Calculated properties

Formula, Symmetry, System, Theory, Remark, Result
Ni4BeAs, P4/nmm, -, r²SCAN, the magnetic order is undecided, magnetic moment 0.00 μB/atom
RbIn2Cl2F5, I4/mmm, -, r²SCAN, -, calculated band gap 2.33 eV
perovskite CaFeO3, Pnma, transition: Curie, PBE force theorem, -, Curie-Weiss temperature by the force theorem 698 K; magnon bandwidth by the force theorem 245 meV
Ni2BeSi, Fm-3m, -, r²SCAN, -, density 6.55 g/cm³; cohesive energy 4.96 eV/atom; states at Fermi level 0.39 per eV per atom
NaAg2PO4, I-42m, -, HSE06, -, volume 13.6 Å³/atom
La2CuNiO5, C2/m, -, r²SCAN, -, density 6.86 g/cm³; cohesive energy 5.86 eV/atom
Li2ZnO2, I-4, -, HSE06, -, formation energy -1.72 eV/atom
RbScHfO4, P21/m, -, r2SCAN with spin-orbit coupling, -, spin splitting at the valence edge in r2SCAN 0.000 meV; Rashba coefficient of the valence edge in r2SCAN 0.00 eV Å; spin splitting at the conduction edge in r2SCAN 0.000 meV; Rashba coefficient of the conduction edge in r2SCAN 0.00 eV Å; valley splitting of the valence edge in r2SCAN 0.000 meV